formula  symmetry  case  experiment  theory  remark  result
tetragonal CoMoNb₂  P4/mmm  +1.2% strain applied along the [001] axis  -  HSE06  -  net spin moment 0.36 μ_B/atom
tetragonal BeMgGe₂P₄  I4̄  in the MgBeSi₂P₄ lattice  -  r²SCAN  without LO-TO splitting  highest Γ-point phonon frequency 561 1/cm
orthorhombic LiNaK₂SSe  Pmm2  -  -  AFQMC  -  cohesive energy Ec 3.015 eV/atom
orthorhombic Sr₂OIBr  Ima2  +0.75% (100) biaxial strain  -  r2SCANh  -  average volume per atom 30.5 Å^3/atom
B2 CoGa  Pm-3m  at 3 GPa  -  GGA-PBEsol  -  K0 216 GPa
tetragonal CuAg₃  I4/mmm  -  -  PET-OMat-S (machine-learned potential)  -  lowest q = 0 optical phonon frequency ν_opt (minus sign if imaginary) 97.03 1/cm
fluorite CdF2  Fm-3m  -1.5% uniaxial strain along [111]  unstrained CdF2 (Fm-3m): band gap = 8.0 eV (approximate)  DD-r2SCANH  -  calculated band-gap energy 7.42 eV
Sc2ZnIn  P4/mmm  +4.5% shear strain between [100] and [001]  -  r²SCAN  -  N(E) within ~0.2 eV of EF 0.678 states/eV per atom; Fermi velocity averaged over the Fermi surface 3.158 10⁵ m/s; strain energy 9.528 meV per atom; tangential stress 3.330 GPa
gamma-InSe  R3m  -1% (0001) biaxial strain  unstrained InSe (rhombohedral, R3m): band gap = 1.32 eV (indirect)  HSE06+D3(BJ)  -  calculated band-gap energy 1.34 eV
orthorhombic SnIn₅  Cmmm  -  -  r²SCAN  -  formation enthalpy 0.04 eV/atom
orthorhombic Si₇C  Amm2  shear strain of +2.25% between the [100] and [001] directions  -  LAK  -  N(E) within ~0.2 eV of EF 0.032 states/eV per atom
tetragonal SiGe  P4₃22  -1.2% strain applied along the [001] axis  -  GGA-PBEsol  -  strain energy 1.031 meV per atom; uniaxial stress (tension positive) -1.274 GPa
monoclinic Ga₄TeSe₂S  Pm  -  -  HSE06+D3(BJ)  -  average volume per atom 24.4 Å^3/atom
monoclinic SnPb₂MgS₄  P2/m  -  -  HSE06  -  average volume per atom 23.9 Å^3/atom
orthorhombic YSc₂N₃  Cmcm  -  -  r²SCAN  -  electron effective mass 0.23 m_e
hexagonal Zn₄HfAg  P6/mmm  -  -  PET-OMAD-S (machine-learned potential)  -  K0 104 GPa